r²SCAN predicts that a F_i center in diamond cubic Si [Fd-3m] (net charge +1 e) (remark: such values missed their lab check; one k-point can split like atoms by about 0.3 eV; the frozen core may make Si's shifts 10 to 20% too large) has a Si 2p binding-energy shift from the defect-free crystal in the initial-state approximation (average of 2 atoms 1.7 Å from the defect center) of 1.45 eV, a Si 2p binding-energy shift from the defect-free crystal in the initial-state approximation (average of 6 atoms 3.1 Å from the defect center) of 0.30 eV and a Si 2p binding-energy shift from the defect-free crystal in the initial-state approximation (average of 8 atoms 4.0 Å from the defect center) of 0.34 eV.
r²SCAN gives S_O-As_Si in α-quartz SiO2 [P3_221] (net charge -1 e) (remark: such values missed their lab check; the frozen core may make Si's shifts 10 to 20% too large) an initial-state Si 2p core-level binding energy shift relative to the pristine crystal for an atom 2.7 Å from the defect center of -0.92 eV, an initial-state Si 2p core-level binding energy shift relative to the pristine crystal for an atom 3.1 Å from the defect center of -1.54 eV, an initial-state Si 2p core-level binding energy shift relative to the pristine crystal for an atom 3.3 Å from the defect center of -1.01 eV, an initial-state Si 2p core-level binding energy shift relative to the pristine crystal for an atom 3.7 Å from the defect center of -1.39 eV and an initial-state Si 2p core-level binding energy shift relative to the pristine crystal for an atom 4.0 Å from the defect center of -0.73 eV.
r²SCAN predicts that interstitial H next to interstitial O in 4H-SiC [P63mc] (4H polytype, charge +1, on the C site with 4 Si at 1.88 to 1.90 Å) (remark: such values missed their lab check; the frozen core may make Si's shifts 10 to 20% too large) has an initial-state Si 2p core-level binding energy shift relative to the pristine crystal for an atom 1.6 Å from the defect center of 1.19 eV, a Si 2p binding-energy shift from the defect-free crystal in the initial-state approximation (average of 2 atoms 2.3 Å from the defect center) of 0.19 eV, an initial-state Si 2p core-level binding energy shift relative to the pristine crystal for an atom 2.6 Å from the defect center of 1.17 eV and a Si 2p binding-energy shift from the defect-free crystal in the initial-state approximation (average of 2 atoms 3.1 Å from the defect center) of 0.47 eV.
r²SCAN gives a P_N center in beta-Si3N4 [P6_3/m] (net charge +2, on the nitrogen lattice site with 3 N–Si bonds of 1.73 Å) (remark: such values missed their lab check; the frozen core may make Si's shifts 10 to 20% too large) a Si 2p binding-energy shift from the defect-free crystal in the initial-state approximation (average of 3 atoms 2.2 Å from the defect center) of 1.01 eV and a Si 2p binding-energy shift from the defect-free crystal in the initial-state approximation (average of 3 atoms 3.0 Å from the defect center) of 1.58 eV.